DFT results

Q: What does DFT (r2SCAN) give for Hf5Zr2N2 in No. 12?
A: The 5d orbital population per Hf atom (occupied states) is 2.8, the centroid of the occupied Hf 5d PDOS (EF = 0) is -1.94 eV, the 4d orbital population per Zr atom (occupied states) is 3.0, the centroid of the occupied Zr 4d PDOS (EF = 0) is -1.38 eV, the 2p orbital population per N atom (occupied states) is 4.1 and the centroid of the occupied N 2p PDOS (EF = 0) is -5.17 eV.

Q: What does DFT (r2SCAN) give for Sm2Ni2In in No. 65?
A: The 5p orbital population per In atom (occupied states) is 2.2 and the centroid of the occupied In 5p PDOS (EF = 0) is -1.88 eV.